Relaxed structures from a DFT study of the reaction W-O + NH3 → W-NH2 + H-O of one molecule with one W-O bond in amorphous WO3

They can include metastable forms, forms that only their symmetry keeps from distorting, and reference structures, such as a clean host or a free molecule. Many lattices were held, and may come from another functional. Learned potentials proposed many of the starting structures, and made any amorphous part.

A cell of the film with the gas or its products, at a minimum along the reaction's path (3 H, 1 N, 81 O and 27 W atoms), relaxed in r2SCAN+rVV10:
112
Lattice="13.3709 -1.4436 -0.6375 -1.4466 11.2492 -0.8458 -0.6031 -0.8131 14.2125" pbc="T T T"
O 10.395 9.152 -0.964
W 4.855 8.436 -0.765
O -0.398 8.431 -0.647
O 10.855 0.505 -0.548
O 6.599 4.592 -0.533
W 1.289 8.914 -0.282
O 5.594 7.109 -0.021
O 3.183 8.589 0.026
O 5.668 9.859 0.123
O 1.246 10.661 0.304
W 6.92 0.443 0.389
O 1.771 2.022 0.435
O 4.29 2.869 0.506
W 3.437 1.262 1.029
O 5.149 0.568 1.213
O 7.806 1.232 1.595
O 1.154 8.415 1.719
O 3.079 1.536 2.772
O 6.54 7.148 2.8
O 3.412 9.703 2.855
W 1.797 9.278 3.179
O 2.319 -0.422 4.326
O 3.234 3.403 4.402
O 4.512 5.965 4.522
W 6.35 6.903 4.467
W 2.64 1.472 4.731
O 1.761 8.304 4.692
O 6.906 5.152 4.788
O 5.319 8.448 5.126
O 7.92 7.609 5.204
O 1.117 1.876 5.386
O 1.978 5.81 5.355
W 3.571 4.762 5.493
H 9.016 9.642 5.628
O -0.425 7.119 5.812
O 3.737 1.252 6.03
O 7.682 2.956 6.302
W 1.189 7.223 6.313
O 5.077 4.215 6.417
W 7.004 4.472 6.626
H 10.318 9.295 6.63
N 9.295 9.372 6.573
O 8.445 5.666 6.78
O 6.132 6.699 6.782
O 3.403 7.508 6.837
W 4.999 8.305 6.956
O 2.615 4.212 7.062
W 8.153 7.542 7.17
O 1.104 8.943 7.216
O 6.933 8.917 7.338
O 4.573 10.028 7.488
O 11.035 4.798 7.795
O 1.089 6.132 7.854
H 10.449 -1.116 8.037
O 9.87 7.361 8.007
O 8.227 0.57 8.296
W 0.13 9.993 8.391
O 6.957 4.461 8.533
O 0.21 -0.438 8.598
O 0.41 3.534 8.617
W 1.782 4.54 8.681
W 10.998 6.076 8.905
O 7.536 6.996 8.885
O 5.041 7.842 8.921
O -0.875 8.466 8.948
O 2.765 0.312 9.045
O 5.321 1.299 9.027
O 3.09 3.117 9.275
O 3.219 5.851 9.34
W 6.984 0.149 9.375
O 9.333 5.475 9.772
W 3.779 1.582 9.939
W 7.458 5.518 10.063
O 2.836 8.433 10.229
O 0.546 10.14 10.181
W 4.26 6.976 10.268
O 5.59 5.699 10.438
O 7.714 -0.94 10.56
O 7.221 1.556 10.678
O 1.387 4.856 10.671
O 10.822 7.473 10.706
O 8.541 9.028 10.928
O 4.417 -0.044 11.046
O -1.357 6.571 10.998
O 10.157 3.367 11.171
O 7.637 4.023 11.161
W 2.226 9.866 11.168
O 9.615 0.786 11.285
O 2.322 1.612 11.299
O 4.751 2.531 11.402
W 8.592 2.446 11.558
O 7.715 6.689 11.551
W 9.428 7.489 11.818
O 5.078 7.87 11.777
W 11.24 4.714 12.003
O 3.169 6.358 12.001
O -0.204 0.706 12.191
O 1.063 8.593 12.245
W 9.243 -0.668 12.351
W 1.909 4.917 12.395
O 3.476 9.715 12.447
O 9.837 5.695 12.635
W 1.213 1.447 12.76
O 0.888 3.281 12.799
O 11.941 3.584 13.072
O 3.333 4.02 13.105
O 2.724 0.03 13.242
O 8.38 2.307 13.239
W 4.787 2.685 13.237
O 7.632 -0.74 13.256
O 1.004 6.015 13.443
O 5.721 1.081 13.518

A cell of the film with the gas or its products, at a minimum along the reaction's path (3 H, 1 N, 81 O and 27 W atoms), relaxed in r2SCAN+rVV10:
112
Lattice="13.3709 -1.4436 -0.6375 -1.4466 11.2492 -0.8458 -0.6031 -0.8131 14.2125" pbc="T T T"
O 10.621 9.224 -0.996
O 12.506 4.457 -0.919
W 4.953 8.442 -0.7
O 6.426 4.622 -0.612
O -0.349 8.436 -0.636
O 11.018 0.649 -0.491
W 1.339 8.875 -0.259
O 3.265 8.568 0.042
O 5.648 7.096 0.057
O 1.821 1.981 0.162
O 5.758 9.848 0.222
O 1.254 10.617 0.303
W 6.946 0.431 0.5
O 4.305 2.851 0.609
W 3.462 1.214 0.963
O 5.173 0.535 1.3
O 7.8 1.238 1.718
O 1.231 8.362 1.731
O 2.954 1.519 2.687
O 6.419 7.179 2.752
O 3.431 9.713 2.902
W 1.821 9.252 3.197
O 2.301 -0.47 4.279
O 3.22 3.38 4.398
W 6.284 6.919 4.422
O 4.461 5.95 4.527
W 2.598 1.444 4.656
O 6.861 5.169 4.733
O 1.772 8.28 4.718
O 7.857 7.628 5.098
O 5.232 8.424 5.13
O 1.075 1.839 5.313
O 1.945 5.763 5.371
W 3.546 4.732 5.502
O -0.447 7.098 5.827
H 9.178 9.626 5.886
O 3.698 1.207 5.952
O 7.629 2.922 6.211
W 1.17 7.204 6.312
O 5.09 4.228 6.408
W 7.015 4.46 6.553
O 8.532 5.623 6.591
N 9.444 8.945 6.592
O 6.211 6.744 6.787
O 3.408 7.398 6.862
W 8.308 7.456 7.03
W 4.961 8.247 6.965
H 10.39 9.074 6.954
O 2.642 4.186 7.1
O 6.963 8.952 7.232
O 1.127 8.889 7.254
O 4.509 9.949 7.513
O 11.191 4.52 7.838
O 1.095 6.115 7.867
O 10.032 7.045 7.944
H 8.682 -1.357 8.113
O -1.262 10.654 8.05
O 8.149 0.363 8.382
O 7.074 4.497 8.439
O 0.38 3.53 8.585
W 0.131 9.798 8.553
W 1.75 4.531 8.693
O 7.728 7.026 8.822
W 11.063 5.835 8.898
O 5.113 7.806 8.912
O 5.213 1.294 8.995
O 2.71 0.22 9.108
O -0.722 8.218 9.055
O 2.968 3.032 9.348
O 3.298 5.79 9.345
W 6.846 0.11 9.467
O 9.413 5.315 9.761
W 3.693 1.494 9.943
W 7.544 5.568 10.005
W 4.318 6.94 10.254
O 2.95 8.348 10.303
O 0.633 10.034 10.29
O 5.694 5.673 10.366
O 1.361 4.939 10.626
O 7.485 -0.999 10.654
O 7.153 1.578 10.652
O 10.87 7.455 10.659
O 4.471 -0.119 11.018
O 8.566 9.09 11.035
O 7.627 4.045 11.138
O -1.331 6.442 11.118
O 9.508 0.782 11.309
W 2.355 9.831 11.26
O 2.166 1.498 11.417
O 4.621 2.41 11.441
O 10.139 3.317 11.358
O 7.836 6.708 11.469
W 8.501 2.475 11.59
W 9.544 7.553 11.817
O 5.161 7.722 11.823
O 3.237 6.235 12.03
O -0.556 0.891 12.103
W 11.231 4.684 12.118
O 1.19 8.525 12.275
W 1.904 4.965 12.355
W 9.331 -0.593 12.494
O 3.696 9.621 12.463
W 0.854 1.696 12.631
O 0.518 3.47 12.623
O 9.867 5.768 12.667
O 3.079 3.785 13.095
O 8.234 2.32 13.262
W 4.702 2.593 13.264
O 7.742 -0.691 13.411
O 3.079 -0.157 13.354
O 1.036 6 13.491
O 5.738 1.069 13.602

A cell of the film after the reaction (3 H, 1 N, 81 O and 27 W atoms), relaxed in r2SCAN+rVV10:
112
Lattice="13.3709 -1.4436 -0.6375 -1.4466 11.2492 -0.8458 -0.6031 -0.8131 14.2125" pbc="T T T"
O 10.619 9.2 -0.963
O 12.507 4.472 -0.904
O 6.196 4.719 -0.696
O -0.334 8.438 -0.675
W 5.067 8.558 -0.564
O 11.082 0.658 -0.474
W 1.356 8.837 -0.333
O 3.318 8.517 -0.056
O 1.812 1.944 0.068
O 5.748 7.21 0.203
O 1.291 10.595 0.249
O 5.826 9.989 0.328
W 6.937 0.558 0.548
O 4.263 2.852 0.623
W 3.414 1.195 0.914
O 5.162 0.57 1.293
O 1.303 8.343 1.655
O 7.742 1.42 1.76
O 2.903 1.523 2.628
O 6.482 7.322 2.812
O 3.536 9.645 2.815
W 1.915 9.226 3.122
O 2.432 -0.481 4.221
O 3.326 3.369 4.348
O 4.527 5.981 4.513
W 6.324 7.006 4.468
W 2.728 1.435 4.623
O 1.849 8.267 4.65
O 6.937 5.256 4.736
O 7.892 7.723 5.171
O 5.242 8.463 5.198
O 2.002 5.745 5.285
O 1.249 1.792 5.393
W 3.619 4.731 5.458
O -0.407 7.066 5.659
O 3.911 1.168 5.837
O 7.732 2.992 6.176
W 1.19 7.17 6.206
O 5.161 4.238 6.368
W 7.08 4.51 6.535
O 8.572 5.695 6.625
O 6.237 6.767 6.813
N 9.416 9.064 6.789
O 3.407 7.371 6.855
H 10.576 -1.443 7
O 2.698 4.184 7.029
W 4.944 8.238 7.035
W 8.31 7.52 7.091
H 10.387 9.143 7.095
O 1.102 8.831 7.184
O 6.93 8.982 7.308
O 4.452 9.917 7.619
O 11.182 4.536 7.832
O 1.055 6.065 7.751
O 10.057 7.071 7.984
O -1.224 10.627 8.073
H 8.621 -1.322 8.249
O 0.364 3.443 8.321
O 7.11 4.518 8.429
W 0.178 9.758 8.523
O 8.05 0.362 8.56
W 1.685 4.48 8.575
W 11.084 5.844 8.904
O 7.736 7.049 8.87
O 5.088 7.738 8.943
O 2.764 0.155 9.019
O 5.216 1.351 8.995
O -0.686 8.191 9.071
O 3.266 5.754 9.239
O 2.91 2.987 9.259
W 6.744 0.055 9.632
O 9.423 5.309 9.78
W 3.661 1.481 9.875
W 7.569 5.558 10.005
O 0.744 10.002 10.235
W 4.279 6.803 10.256
O 5.695 5.617 10.354
O 2.981 8.281 10.366
O 1.233 4.828 10.467
O 10.86 7.448 10.687
O 7.432 -1.064 10.783
O 4.585 -0.173 10.93
O 7.047 1.507 10.86
O 7.618 4.013 11.12
O -1.342 6.422 11.123
O 8.537 9.072 11.095
W 2.454 9.83 11.24
O 2.068 1.417 11.29
O 9.471 0.775 11.359
O 4.495 2.363 11.422
O 10.112 3.278 11.379
O 7.83 6.674 11.495
W 8.445 2.455 11.65
O 3.216 5.876 11.813
W 9.536 7.537 11.846
O 5.053 7.586 11.912
O -0.589 0.754 12.068
W 11.194 4.639 12.105
W 1.79 4.845 12.22
O 1.224 8.553 12.237
W 0.79 1.643 12.533
O 0.334 3.391 12.452
O 3.781 9.669 12.466
W 9.346 -0.591 12.557
O 9.871 5.752 12.687
O 2.827 3.573 13.049
W 4.576 2.587 13.242
O 3.148 -0.128 13.29
O 8.221 2.405 13.333
O 1.011 5.986 13.327
O 7.78 -0.606 13.505
O 5.731 1.148 13.609

A cell of the film after the reaction (3 H, 1 N, 81 O and 27 W atoms), relaxed in r2SCAN+rVV10:
112
Lattice="13.3709 -1.4436 -0.6375 -1.4466 11.2492 -0.8458 -0.6031 -0.8131 14.2125" pbc="T T T"
O 10.533 9.119 -0.724
W 4.993 8.46 -0.604
O 6.416 4.735 -0.528
O 6.371 1.978 -0.449
O 12.359 4.504 -0.35
O -0.327 8.472 -0.395
O 10.927 0.516 -0.293
W 1.371 8.927 -0.069
O 3.293 8.618 0.099
O 1.842 2.074 0.16
O 5.664 7.133 0.201
O 5.775 9.888 0.298
O 1.221 10.722 0.484
W 6.965 0.476 0.584
O 4.32 2.925 0.77
W 3.503 1.253 0.938
O 5.176 0.574 1.397
H 13.068 -1.279 1.468
O 7.844 1.239 1.81
O 1.328 8.368 1.761
H 12.925 0.17 2.293
O 2.785 1.705 2.736
O 6.424 7.692 2.777
N 0.09 0.752 2.852
O 3.688 8.719 2.996
H 3.061 2.535 3.264
W 2.063 9.153 3.293
O -0.053 9.897 3.417
W 1.639 0.377 3.9
O 3.626 -0.287 4.061
O 3.376 3.674 4.217
W 6.235 7.325 4.415
O 4.557 6.223 4.502
O 7.01 5.613 4.607
O 1.744 8.451 4.943
O 7.791 8.072 5.148
O 1.408 1.311 5.297
O 5.203 8.786 5.256
W 3.728 4.864 5.413
O 2.135 5.915 5.479
O 8.045 3.355 5.902
O -0.354 6.95 5.927
O 5.348 4.308 6.162
W 7.229 4.774 6.318
W 1.234 7.28 6.412
O 8.583 6.048 6.609
O 6.012 6.889 6.784
W 8.181 7.902 7.036
O 2.91 4.254 7.092
O 3.353 7.796 7.051
W 5.001 8.459 7.066
O 9.708 8.61 7.251
O 0.855 8.93 7.382
O 6.923 9.182 7.394
O 1.307 6.158 7.973
O 11.886 4.372 8.215
O 7.202 4.642 8.264
O 0.619 3.531 8.518
O 8.234 0.816 8.609
W 0.029 9.985 8.643
O 6.053 -1.093 8.665
W 1.979 4.539 8.656
O 7.841 7.135 8.839
O 0.25 -0.19 9.021
O 5.196 7.919 9.071
O 2.833 0.215 9.206
O -1.13 8.514 9.155
O 5.379 1.358 9.261
W 11.489 5.593 9.322
O 3.132 3.027 9.404
O 9.695 5.459 9.441
O 3.505 5.77 9.439
W 7.067 0.192 9.667
W 7.66 5.591 9.807
W 3.79 1.495 10.077
W 4.474 6.95 10.347
O 5.903 5.704 10.372
O 2.99 8.3 10.393
O 0.648 10.017 10.372
O 1.512 4.953 10.645
O 7.93 -0.884 10.794
O 7.977 3.991 10.765
O 11.001 7.354 10.966
O 7.21 1.534 11.085
O 4.458 -0.113 11.19
O 8.672 9.054 11.184
W 2.367 9.741 11.312
O 8.086 6.546 11.433
O 2.151 1.545 11.474
O 10.378 3.376 11.534
O -1.058 6.42 11.506
O 9.698 0.892 11.608
O 4.628 2.446 11.604
W 8.659 2.536 11.695
O 5.271 7.725 11.94
W 9.583 7.531 11.983
O 3.326 6.265 12.134
O -0.589 0.984 12.178
W 1.938 5.028 12.387
O 1.168 8.655 12.431
W 11.308 4.665 12.542
O 3.696 9.641 12.546
W 9.336 -0.629 12.574
W 0.825 1.812 12.66
O 0.487 3.595 12.66
O 9.914 5.713 12.95
O 3.053 3.818 13.196
O 8.305 2.741 13.339
O 3.115 -0.094 13.448
W 4.708 2.679 13.405
O 7.721 -0.641 13.464
O 1.027 6.102 13.472

A cell of the film with the gas or its products, at a minimum along the reaction's path (3 H, 1 N, 81 O and 27 W atoms), relaxed in r2SCAN+rVV10:
112
Lattice="11.4241 1.3302 -2.0647 1.1292 13.9252 0.4156 -1.9872 0.5118 13.5165" pbc="T T T"
H 10.008 1.411 -1.606
O 11.512 9.231 -1.188
W 8.533 12.26 -1.009
O 6.682 12.184 -0.552
O 8.824 2.476 -0.445
O 4.164 9.685 -0.082
O 5.167 6 -0.023
O 9.229 11.133 0.041
O 6.914 8.972 0.1
O 8.604 13.914 0.124
O 1.504 10.372 0.187
W 7.464 1.728 0.278
W 1.676 8.436 0.669
O 4.474 12.594 0.767
O 2.752 6.93 0.945
W 5.514 9.259 1.022
O 6.45 3.017 1.209
W 4.349 6.011 1.467
O 3.861 4.273 1.602
O 8.255 1.364 1.962
O 5.117 7.788 2.03
O 5.869 10.705 2.1
O 4.404 1.862 2.219
O 6.621 13.396 2.157
O 2.15 9.23 2.332
W 5.197 12.504 2.461
O 0.894 11.748 2.611
W 5.411 3.413 2.764
O 5.729 5.232 2.755
O 1.616 2.304 3.108
O 9.901 9.606 3.271
O 3.586 11.299 3.294
O 4.155 13.807 3.317
O 3.237 6.311 3.48
W 1.92 10.711 3.49
W 3.099 1.654 3.614
O 6.803 2.628 3.716
W 8.324 1.353 3.816
O 10.403 6.218 4.017
O 4.175 3.208 4.182
O 10.673 13.885 4.246
O 9.538 2.53 4.332
O 5.958 12.102 4.385
O 0.928 9.422 4.541
O 8.122 13.768 4.459
O 0.609 6.709 4.587
W 2.439 6.008 4.996
O 1.513 4.395 5.11
O 8.493 11.173 5.259
O 1.769 11.621 5.301
O 2.994 1.134 5.385
W 7.181 12.627 5.549
W 0.144 8.154 5.609
O 7.942 1.378 5.832
O 3.843 5.25 6.006
O 2.457 7.447 6.13
W 10.087 11.562 6.108
O 0.564 2.228 6.174
O 6.45 14.221 6.263
W 0.347 4.059 6.648
O 0.037 10.056 6.89
W 1.081 11.895 6.946
O 8.886 12.902 6.916
W 4.114 1.085 7.04
O 6.512 11.783 7.118
O 3.372 2.878 7.241
O 1.441 13.645 7.206
O 10.329 10.385 7.298
O 0.26 7.511 7.395
W 9.948 14.458 7.534
O 1.485 5.147 7.624
W -0.025 1.379 7.795
W 3.994 4.583 7.754
O 5.681 4.49 7.868
O 2.306 11.249 8.038
O 5.445 1.526 8.177
O -0.493 3.156 8.172
O 4.588 13.661 8.284
O 3.558 6.294 8.445
W 1.855 7.138 8.394
O -0.198 11.795 8.636
O 1.414 1.311 8.696
O 2.522 8.812 8.714
O 9.117 15.194 8.918
O 4.78 10.726 8.969
W 6.47 11.553 9.024
O 10.326 12.926 8.992
O 7.625 10.324 9.124
O 7.442 13.175 9.221
O -0.002 14.249 9.433
O 3.62 3.904 9.613
O 1.189 6.734 9.896
W 3.158 10.287 9.86
O 6.357 2.812 10.187
W 7.602 14.746 10.292
H 8.821 2.231 10.5
O 1.378 10.379 10.582
O 3.292 11.986 10.825
W 4.894 3.656 10.879
O 6.169 11.822 10.939
O 3.828 9.236 11.003
O 5.995 14.655 11.01
O 5.414 5.196 11.363
N 9.445 15.437 11.433
O 8.089 13.452 11.61
H 10.057 14.644 11.643
O 2.928 14.625 11.86
W 0.22 10.852 11.972
O 1.136 12.461 12.197
O 4.244 2.753 12.33
O -0.052 8.978 12.297
W 2.953 13.01 12.361

A cell of the film after the reaction (3 H, 1 N, 81 O and 27 W atoms), relaxed in r2SCAN+rVV10:
112
Lattice="11.4241 1.3302 -2.0647 1.1292 13.9252 0.4156 -1.9872 0.5118 13.5165" pbc="T T T"
O 11.472 9.181 -1.287
H 11.612 14.396 -1.307
W 8.479 12.242 -0.936
O 8.77 2.494 -0.482
O 6.655 12.129 -0.462
O 5.13 6.013 -0.033
O 4.059 9.777 -0.045
O 6.814 9.033 0.088
O 9.228 11.102 0.07
O 8.615 13.867 0.196
W 7.443 1.722 0.255
W 1.63 8.425 0.62
O 4.465 12.642 0.818
O 2.713 6.939 0.932
W 5.431 9.315 1.036
O 6.408 3.011 1.177
W 4.315 6.014 1.459
O 3.824 4.284 1.594
O 8.253 1.406 1.94
O 5.056 7.825 2.008
O 5.835 10.722 2.146
O 4.387 1.871 2.246
O 6.614 13.412 2.2
O 2.067 9.267 2.267
W 5.184 12.534 2.514
O 0.839 11.777 2.593
W 5.411 3.423 2.749
O 5.712 5.25 2.723
O 1.616 2.321 3.188
O 9.901 9.616 3.309
O 3.54 11.307 3.273
O 4.151 13.825 3.385
O 3.235 6.34 3.476
W 1.871 10.73 3.46
W 3.11 1.683 3.671
O 6.809 2.668 3.691
W 8.358 1.394 3.788
O 10.424 6.284 4.055
O 4.183 3.245 4.188
O 10.685 13.917 4.21
O 9.573 2.577 4.27
O 5.951 12.139 4.442
O 0.905 9.442 4.519
O 8.117 13.8 4.462
O 0.619 6.741 4.604
W 2.458 6.046 5.006
O 1.525 4.439 5.125
O 8.503 11.21 5.276
O 1.759 11.637 5.274
O 3.04 1.159 5.446
W 0.149 8.182 5.625
W 7.206 12.671 5.574
O 7.987 1.425 5.771
O 3.858 5.283 6.011
O 2.476 7.493 6.128
W 10.109 11.607 6.101
O 0.603 2.284 6.167
O 6.507 14.271 6.333
W 0.368 4.114 6.671
O 0.053 10.083 6.877
W 1.1 11.929 6.929
O 8.92 12.955 6.91
W 4.152 1.097 7.102
O 6.563 11.829 7.171
O 1.462 13.683 7.166
O 3.448 2.909 7.286
O 10.359 10.447 7.307
O 0.289 7.549 7.412
W 9.977 14.527 7.507
O 1.515 5.191 7.64
W 0.026 1.413 7.767
W 4.038 4.633 7.768
O 5.725 4.553 7.857
O 2.333 11.298 8.019
O -0.461 3.181 8.175
O 5.453 1.491 8.301
O 4.608 13.657 8.306
O 3.597 6.364 8.425
W 1.894 7.193 8.401
O -0.169 11.839 8.595
O 1.466 1.338 8.667
O 2.538 8.877 8.723
O 9.105 15.318 8.812
O -1.091 0.373 8.986
O 4.799 10.8 9.009
O 10.381 13.028 8.954
W 6.527 11.598 9.071
O 7.638 10.33 9.187
O 7.587 13.149 9.309
O 3.659 4.014 9.635
O 1.245 6.775 9.907
W 3.18 10.35 9.864
O 6.305 2.861 10.164
W 7.737 14.797 10.313
O 1.382 10.461 10.595
H 8.659 2.26 10.694
W 4.904 3.711 10.925
O 3.288 12.039 10.873
O 3.819 9.287 11.012
O 6.148 11.848 10.982
O 6.231 14.486 11.203
N 9.339 15.294 11.313
O 5.438 5.228 11.47
O 8.218 13.279 11.731
H 9.112 12.855 11.771
O 2.987 14.655 11.916
W 0.225 10.925 11.979
O 4.217 2.699 12.295
O -0.015 9.024 12.275
O 1.122 12.528 12.255
W 2.944 13.04 12.415
O -0.685 10.882 13.639

A cell of the film with the gas or its products, at a minimum along the reaction's path (3 H, 1 N, 81 O and 27 W atoms), relaxed in r2SCAN+rVV10:
112
Lattice="12.829 -0.6131 0.3698 -0.6221 13.4066 -0.1375 0.381 -0.1346 13.0715" pbc="T T T"
O 2.958 6.417 0.084
W 3.755 11.831 0.063
O 6.373 2.195 0.34
H 0.466 5.647 0.312
O 1.323 8.647 0.308
O 4.881 0.154 0.359
O 5.027 10.796 0.599
O 8.892 1.289 0.737
W 10.31 0.03 0.821
W 7.99 2.958 0.868
O 8.903 7.255 0.933
O -0.212 10.857 1.019
W 10.222 8.323 1.143
N 0.492 6.138 1.206
W 2.354 7.428 1.313
O 6.087 7.451 1.446
O 10.934 12.166 1.363
O 7.073 4.58 1.536
H 12.463 6.082 1.675
O 3.733 8.608 1.653
O 2.802 11.77 1.689
W 5.608 1.28 1.943
O 8.35 12.302 1.895
H 0.472 5.446 1.959
O 9.77 9.756 2.136
O 9.357 3.388 2.283
O 7.038 9.936 2.284
O 11.239 7.488 2.402
W 6.543 6.014 2.518
W 5.44 9.049 2.454
O 10.698 0.938 2.631
O 7.017 2.008 2.723
O 4.188 2.152 2.693
O 5.591 -0.25 2.794
O 2.814 6.358 2.778
O 1.043 8.308 2.834
W 11.557 11.19 2.875
O -0.145 12.899 3.147
O 4.571 10.503 3.228
W 8.226 11.136 3.246
W 10.271 2.422 3.535
O 5.113 5.445 3.452
W 3.265 11.798 3.548
O 7.839 6.387 3.564
O 3.108 0.156 3.819
O 11.964 9.611 3.819
O 10.021 11.601 3.847
O 5.578 8.157 3.902
O 11.775 3.284 4.144
O 1.984 10.86 4.134
W 12.393 7.812 4.175
W 3.217 5.413 4.348
O 7.212 11.968 4.327
O 12.248 5.894 4.36
W 3.351 1.847 4.514
O 1.501 4.938 4.536
O 8.331 9.544 4.54
O 3.803 3.653 4.747
O 9.256 2.022 4.839
O 1.641 2.037 5.019
O 10.5 7.695 5.105
O 4.236 12.306 5.128
O 0.222 8.623 5.438
W 12.259 4.535 5.635
O 11.879 0.44 5.737
O 3.479 6.452 5.665
W 9.028 8.459 5.784
O 4.278 1.296 5.885
O 3.943 9.387 6.021
O 10.674 4.649 6.242
O 11.662 10.73 6.245
O 0.025 3.6 6.289
O 7.899 7.287 6.288
W 0.204 1.758 6.393
O 0.209 6.337 6.546
O 2.148 11.399 6.826
W 4.41 13.029 6.839
O 1.268 0.465 7.144
O 6.505 0.415 7.234
O 9.48 9.464 7.274
W 3.246 10.093 7.397
W 0.266 7.909 7.544
O 1.858 8.735 7.667
O 4.685 11.408 7.666
W 11.121 10.374 7.808
O 10.03 12.016 8.023
O 11.786 8.584 8.079
O 3.732 0.195 8.184
O -0.239 11.732 8.328
O 12.016 1.231 8.421
W 1.434 12.737 8.524
O 0.114 7.176 9.074
O 3.91 9.377 9.102
W 10.962 -0.004 9.3
O 2.282 11.398 9.414
O 9.486 0.677 9.812
O 1.598 0.391 9.91
O 10.26 10.185 9.942
O 11.124 12.614 10.545
W 3.264 9.94 10.734
O 1.46 9.342 10.866
O 4.376 11.406 11.253
W 10.635 10.79 11.552
O 3.999 8.748 11.709
O 12.398 10.538 11.886
O 9.53 12.089 12.395
O 8.978 3.579 12.549
O 2.377 10.946 12.469
O 10.076 9.44 12.573
W 0.706 9.853 12.572
O 12.089 8.071 12.929
O 11.832 0.819 13.017

A cell of the film with the gas or its products, at a minimum along the reaction's path (3 H, 1 N, 81 O and 27 W atoms), relaxed in r2SCAN+rVV10:
112
Lattice="12.829 -0.6131 0.3698 -0.6221 13.4066 -0.1375 0.381 -0.1346 13.0715" pbc="T T T"
O 3.297 6.541 0.132
W 3.71 11.839 0.102
O 1.32 8.608 0.292
O 4.836 0.163 0.399
O 6.32 2.2 0.354
H -0.1 6.359 0.597
O 4.981 10.799 0.623
O 8.832 1.268 0.746
W 10.251 0.008 0.824
W 7.949 2.95 0.863
O 8.904 7.219 0.976
O -0.239 10.84 1.027
N 0.711 6.166 1.181
W 10.213 8.302 1.173
O 10.89 12.144 1.347
W 2.202 7.408 1.38
O 7.046 4.588 1.514
O 6.062 7.46 1.458
O 3.66 8.597 1.735
O 2.767 11.782 1.73
H 0.541 5.361 1.78
O 8.303 12.287 1.903
W 5.566 1.295 1.972
O 9.733 9.746 2.138
O 9.333 3.385 2.257
O 6.973 9.915 2.307
O 11.234 7.515 2.445
W 6.498 6.008 2.508
W 5.349 9.023 2.482
O 10.671 0.935 2.616
O 6.977 2.036 2.735
O 4.144 2.163 2.723
O 5.56 -0.229 2.832
O 2.75 6.381 2.836
O 1.073 8.399 2.842
W 11.504 11.198 2.886
O -0.204 12.924 3.139
W 8.16 11.101 3.24
O 4.551 10.52 3.271
O 5.053 5.42 3.416
W 10.26 2.432 3.509
O 7.776 6.37 3.579
W 3.248 11.805 3.588
O 11.945 9.633 3.835
O 9.971 11.593 3.846
O 3.077 0.165 3.858
O 5.483 8.119 3.924
O 11.763 3.297 4.119
W 12.398 7.834 4.172
O 1.963 10.875 4.18
O 12.302 5.92 4.346
O 7.154 11.93 4.33
W 3.206 5.406 4.38
O 8.318 9.522 4.545
W 3.316 1.852 4.552
O 1.497 4.912 4.581
O 9.249 2.046 4.819
O 3.8 3.652 4.788
O 1.609 2.056 5.057
O 10.509 7.694 5.112
O 4.212 12.327 5.167
O 0.211 8.637 5.446
W 12.249 4.549 5.606
O 3.472 6.438 5.701
O 11.851 0.431 5.76
W 9.028 8.445 5.786
O 4.235 1.304 5.931
O 3.919 9.414 6.036
O 10.654 4.705 6.177
O 7.913 7.262 6.293
O 11.646 10.739 6.259
W 0.16 1.769 6.42
O 0.189 6.34 6.544
O 12.78 2.991 6.663
O 2.114 11.417 6.854
W 4.377 13.049 6.878
O 1.234 0.484 7.178
O 6.471 0.436 7.28
O 9.465 9.459 7.276
W 3.214 10.108 7.414
W 0.247 7.909 7.544
O 1.84 8.737 7.675
O 4.649 11.425 7.699
W 11.099 10.374 7.817
O 9.998 12.008 8.043
O 11.769 8.587 8.089
O 3.697 0.209 8.228
O 11.97 1.229 8.448
O -0.274 11.738 8.351
W 1.397 12.752 8.552
O 0.097 7.172 9.073
O 3.886 9.396 9.115
W 10.928 -0.018 9.328
O 2.24 11.408 9.441
O 9.45 0.652 9.844
O 1.556 0.398 9.943
O 10.211 10.171 9.96
O 11.092 12.592 10.568
W 3.248 9.964 10.748
O 1.45 9.336 10.884
O 4.328 11.443 11.281
W 10.591 10.77 11.568
O 4.008 8.778 11.707
O 12.37 10.515 11.893
O 9.469 12.053 12.4
O 8.93 3.547 12.528
O 2.345 10.93 12.508
H 3.373 5.726 12.591
O 10.063 9.404 12.582
W 0.664 9.864 12.566
O 11.758 0.793 12.996
O 12.083 8.047 12.95
